Computed values

1. barium hypomanganate in R-3m, no. 166: r2SCAN+U shifted to the HSE06 gap n∞ 2.01, optical permittivity ε_opt 4.04, n(589 nm) 2.07, Δn(λ → ∞) 0.033, Δn at 589 nm 0.036, Abbe number (νd) 22